Compound	Symmetry	Functional	Result
Ca₂Cu₂Zn	C2/c, No. 15	r2SCAN	Cu quadrupolar coupling constant CQ (absolute value) 26.4 MHz; highest-frequency Cu NQR line 13.7 MHz; electric field gradient (EFG) Vzz at zinc nuclei -1.96 ×10²¹ V/m²; Zn quadrupolar asymmetry parameter ηQ 0.70; Zn quadrupolar coupling constant CQ (absolute value) 5.77 MHz; highest-frequency Zn NQR line 1.60 MHz
LiScPd₂	P4/mmm, No. 123	r2SCAN	Sc quadrupolar coupling constant CQ (absolute value) 11.9 MHz; highest-frequency Sc NQR line 2.56 MHz; electric field gradient (EFG) Vzz at palladium nuclei -6.01 ×10²¹ V/m²; Pd quadrupolar asymmetry parameter ηQ 0.00; Pd quadrupolar coupling constant CQ (absolute value) 96.0 MHz; highest-frequency Pd NQR line 28.8 MHz